{"compound": "0.25 ML O(fcc)/Ir(111)-(2×2)", "system": "surface Ir atom (bonded to 9 Ir, and to Cl of the adsorbate; 1.2 Å below the adsorbate-free surface's top heavy atom; one of 2 alike) beside intact adsorbed BCl3, coverage 0.98 per nm²", "method": "r²SCAN on r²SCAN+rVV10 geometries", "remark": "partly dissociated, with a bond stretched by over 18%; a bond of the surface opens", "Bader charge on Ir in the ground state [e]": 0.10, "Bader atomic charge q(Ir) in the core-hole final state, hole charge counted [e]": -0.07, "full span of initial-state Ir 4f7/2 XPS shifts within the set of like atoms (highest − lowest) [eV]": 0.25}
{"compound": "Al substituting for Ir at the metastable form of the coincidence interface of IrAl(110) with O-terminated α-quartz SiO2(0001)", "system": "one antisite atom per 1.27 nm², matched at 10:6 surface cells, rotated by 0°, SiO2 strained by 1.4% and -0.6%", "method": "r2SCAN meta-GGA", "remark": "not checked against measurements; an idealized interface, with no sites tried inside the SiO2; the partner has distorted; the clean interface may be only metastable; the host has moments that may be an artifact; the conductor would break within itself first; the fracture surfaces are metastable; the bare oxygen-rich face may have a lower form", "ΔE_seg^s, bulk IrAl substitutional site → IrAl fracture surface, antisite atom (negative if segregation is favored) [eV]": -4.66}
{"compound": "LaF3(0001)", "system": "reaction La(Me2amd)* + F* + H(Me2amd)(g) → La(Me2amd)2* + HF(g) (Me2amd = N,N'-dimethylacetamidinate) at a top La atom (originally bonded to 9 F), 1.33 nm² cell", "method": "r²SCAN+rVV10", "remark": "not checked against measurements; a state may be metastable", "reaction energy of the ligand's uptake [eV]": 0.83}
{"compound": "RuO(acac) adsorbed on Ru(10-15)", "system": "acac: acetylacetonate", "method": "rev-vdW-DF2", "remark": "this method missed its lab check", "energy of formation from Ru(s), CH4(g), H2O(g) and H2(g) [eV]": 2.99}
{"compound": "anatase TiO2 supercell of 8 formula units with 2 Sc and 1 Mo substituting for Ti", "system": "lowest arrangement found, stress-free, space group Cm", "method": "r²SCAN+rVV10", "remark": "not checked against measurements", "largest deviation of O from its ideal lattice site [Å]": 0.16}
{"compound": "beta-ZrF4 (-111)", "system": "reaction Zr(HCOO)* + 3 F* → Zr vacancy + ZrF3(HCOO)(g) at a top Zr atom (originally bonded to 6 F), 1.80 nm² cell", "method": "RPBE//r²SCAN+rVV10", "remark": "not checked against measurements", "energy required for desorption of the etch product [eV]": 0.24}
{"compound": "B–Y pair (neutral atoms, isolated)", "system": "lowest electronic state found, classical scattering by the repulsive part of the potential, B striking Y at rest, by laboratory energy", "method": "scalar-relativistic r²SCAN", "remark": "not checked against measurements", "nuclear contribution to the stopping cross section at 112 eV [eV Å²]": 52.4, "nuclear contribution to the stopping cross section at 336 eV [eV Å²]": 87.5, "nuclear contribution to the stopping cross section at 1122 eV [eV Å²]": 129, "nuclear contribution to the stopping cross section at 3365 eV [eV Å²]": 161}
{"compound": "monoclinic HfO2", "space_group": "P21/c", "system": "vacancy of O, on the O site with 4 Hf neighbours at a mean 2.20 Å, net spin 0 μB at charge 0 and 1 μB at charge -1", "method": "HSE06 hybrid DFT", "remark": "such values missed their lab check", "E_rel (q = 0, from the q = -1 geometry) [eV]": 0.80, "S (q = 0, from the q = -1 geometry)": 21, "effective phonon energy ħΩ in charge state 0, along the 0/-1 configuration coordinate [meV]": 29, "effective phonon energy ħΩ in charge state -1, along the 0/-1 configuration coordinate [meV]": 28}
{"compound": "a-InGaZnO4 with 6.9 OH/nm²", "system": "reaction O-AlEt2* + H2O → O-AlEt(OH)* + C2H6 (co-reactant's ligand exchange; following O-H* + AlEt3 → O-AlEt2* + C2H6; the grafted Al is bonded to one O and one OH of the surface), 1.16 nm² cell", "method": "RPBE//r²SCAN+rVV10", "remark": "not checked against measurements; one patch of a glass that a learned potential made; the reference surface relaxed to a lower form", "adsorption energy before reaction (negative if bound) [eV]": -0.15, "reaction energy ΔE, separated reactants → separated products [eV]": -0.62, "reaction energy at the most stable site found, from separated reactants to separated products [eV]": -1.95, "reaction energy excluding product desorption (separated reactants to adsorbed products) [eV]": -0.45, "E_des (product) [eV]": -0.17}
{"compound": "Te-doped polar orthorhombic ZrO2 (Pca2₁) with Te on 3.12% of cation sites", "system": "stress-free, one quasi-random Zr31TeO64 cell, single domain, axis 1 the long one and 3 along the polarization as counted from fluorite", "method": "HSE06 hybrid DFT", "remark": "not checked against measurements", "C44 [GPa]": 89, "C55 [GPa]": 83, "C66 [GPa]": 117}
{"compound": "alpha-quartz silica", "space_group": "#154", "system": "copper atom occupying a silicon lattice site, charge +1, spin 2, about C2 symmetry, nucleus: Si with 4 O at 1.59 to 1.69 Å, 3.36 Å from the atom with the most spin, mean of 2 alike", "method": "PBEsol on HSE06 geometries", "remark": "a lower, rearranged state exists", "spin density integrated over the atom's Voronoi cell [electrons]": -0.005}
{"compound": "wurtzite AlN with 12.5% B and 12.5% Y on the cation sublattice", "system": "stress-free, one quasi-random Al36B6Y6N48 cell, lowest unconstrained path found for polarization reversal in 48 formula units", "method": "HSE06 on r²SCAN+rVV10 geometries", "remark": "not checked against measurements", "polarization reversal barrier [meV per formula unit]": 41.8}
{"compound": "gas-phase reaction Si(OMe)3(dmae) → Si(OMe)3 + dmae", "system": "dmae: 2-dimethylaminoethoxo", "method": "a collision-limit estimate on ωB97M(2)//PBE0-D3(BJ)", "remark": "not checked against measurements", "upper-limit estimate of log10(k_∞ / s⁻¹) at T = 200 °C": -36.6, "upper-limit estimate of log10(k_∞ / s⁻¹) at T = 300 °C": -26.5, "upper-limit estimate of log10(k_∞ / s⁻¹) at T = 400 °C": -19.5}
{"compound": "gaseous SnMe3(CH2Ph)", "system": "name: (benzyl)trimethyltin", "method": "ωB97M-V//ωB97X-D3(BJ)", "contribution of carbon 2p atomic orbitals to the molecular orbital that loses an electron on vertical ionization [%]": 88, "contribution of tin 5p atomic orbitals to the molecular orbital that loses an electron on vertical ionization [%]": 6, "r.m.s. radius of the orbital that loses an electron on vertical ionisation [Å]": 2.4}
{"compound": "Y2Ir3Ge5", "space_group": "#72", "system": "r2SCAN structure, axes c < a < b", "method": "PBEsol + Boltzmann transport with a constant mean free path", "remark": "the same calculation in r2SCAN missed its lab check", "single-band carrier concentration at 295 K from the absolute value of the mean R_H [×10²² cm⁻³]": 1.65, "Hall mobility at 295 K divided by the mean free path in nm [cm²/(V s)]": 1.28}
{"compound": "aluminum (Al)", "space_group": "#225", "system": "Ga on Al's site at the 1/2⟨110⟩ edge dislocation, Burgers vector 1/2⟨110⟩, line along ⟨112⟩, glide plane (111), one defect per 9.8 Å of line", "method": "DFT (PBEsol)", "remark": "the same calculation in r2SCAN missed its lab check", "binding energy to the dislocation (positive = attractive) [eV]": 0.09}
{"compound": "magnesium oxide (MgO)", "system": "defect pair of a boron atom occupying a magnesium lattice site and interstitial hydrogen, charge +2, Cs symmetry, local vibrational mode: the 3rd highest of 7", "method": "HSE06 at r²SCAN's lattice", "remark": "its lab check passed, but had no case like this", "vibrational frequency in the harmonic approximation [cm⁻¹]": 1191}
{"compound": "F_O defect in a-In-Ga-Zn-O with a cation ratio of In:Ga:Zn = 2:3:1", "system": "mean over 6 sites with 1 In + 2 Ga around the replaced O", "method": "HSE06 hybrid DFT", "remark": "a learned potential made the glass; not checked against measurements; some of its traps are shallow in r2SCAN, and may ionise in a larger cell", "E_c − ε(+1/−1) [eV]": -0.74}
{"compound": "monoclinic (P21/c) Hf0.5Zr0.5O2 with Ti on 6.25% of the cation sites", "system": "stress-free, one quasi-random Hf15Zr15Ti2O64 cell", "method": "r²SCAN+rVV10", "remark": "not checked against measurements", "Hill-averaged bulk modulus [GPa]": 178, "VRH shear modulus [GPa]": 96}
{"compound": "Rh(cyclo[CH2CH2CHCHCH2CHCHCH])Cp adsorbed on Rh(211)", "method": "rev-vdW-DF2", "remark": "some starts fell apart, so it may be short-lived", "net Bader charge of the adsorbate [e]": -0.27, "work function change upon adsorption at one adsorbate per 1.78 nm² [eV]": -0.84, "wavenumber of the stiffest harmonic adsorbate mode [cm⁻¹]": 3106}
{"compound": "wurtzite AlN with 8.33% B and 8.33% La on the cation sublattice", "system": "stress-free, one quasi-random Al40B4La4N48 cell", "method": "r2SCAN meta-GGA", "longitudinal wave velocity along the c axis at constant electric displacement [km/s]": 9.65}
{"compound": "glassy Si2N2O", "system": "reaction Si-O + HF → Si-F + H-O of one molecule with one Si-O bond, at one 1.61 Å bond picked as typical, with the attacked Si bonded to 3 O and 1 N, and the leaving O to 2 Si at an angle of 122° to the bond", "method": "r²SCAN+rVV10", "remark": "not checked against measurements; a learned potential made the glass", "insertion energy of the intact molecule from the gas phase to a site beside the bond in the empty glass [eV]": -0.43}
{"compound": "clean InP (110) facet", "system": "reaction Mg (adatom) + In (top layer) → Mg (top layer) + In (adatom) (an adatom's exchange into the top layer), 1.47 nm² cell", "method": "HSE06-D3(BJ)//r²SCAN+rVV10", "remark": "not checked against measurements; its electronic state is in doubt", "activation energy E_a [eV]": 0.83, "reverse activation energy [eV]": 1.55, "energetic span of the reaction path (largest rise from any state to a later one) [eV]": 0.91}
{"compound": "SiCl4 adsorbed on the clean Pd(111) surface", "system": "coverage 0.95 per nm², reacted: split into SiCl3 (on Pd) and Cl (on Pd), 1 Si-Cl bond opened", "method": "r²SCAN+rVV10", "remark": "this method missed its lab check; other products may be lower", "reactive adsorption energy relative to the gas-phase molecule (negative = exothermic) [eV]": -2.38}